crystal  space group  case  method  magnetic moment per atom [μB/atom]
(100)-oriented HfFe₄Ge₂ surface  P4₂/mnm  10.4 Å film  DFT (r2SCAN)  1.46
CoCr₂Se₄  C2/m  -  HISS  1.00